First-principles data

Formula & Symmetry & Case & Functional & Remark & Result \\
\hline
Mn$_3$Zr$_2$Hf & P-3m1 & NM calculation & r2SCAN-L & doubtful: the average over energy may be far from the value at the Fermi level itself, and can even change the other way & DOS within ~0.4 eV of E$_F$ 1.525 states/eV per atom \\
GaNF & C2/m & - & rVV10 & - & enthalpy of formation -1.15 eV/atom \\
wurtz-stannite GaCd$_2$AgS$_4$ & - & (001) in-plane biaxial strain of -1.5% & MACE-MPA-0 (machine-learned potential) & - & total energy per atom referenced to zero strain 3.154 meV atom⁻¹; average in-plane normal stress (+ tensile, − compressive) -1.400 GPa \\
Zr$_5$Se$_4$ & I4/m & - & r2SCAN+SOC & - & enthalpy of formation -1.29 eV/atom \\
Ga$_4$Cu$_4$Pd$_4$Ti$_2$ZrHf & I-42m & at a pressure of 7.5 GPa & DFT-r2SCAN & - & computed band gap 0.00 eV \\
C8H26Al2N4 & P-1 & at 1.5 GPa & HSE06+D3(BJ) & doubtful & harmonic mean of the directional hole effective masses 2.589 m₀ \\
Pd$_5$Co$_3$ & P4/mmm & (001) in-plane biaxial strain of -3% & DFT-PBEsol & - & magnetic moment per atom 0.90 μB per atom \\
PbCdAsSb & I2$_1$2$_1$2$_1$ & - & DFT-r2SCAN & - & computed band gap 0.00 eV \\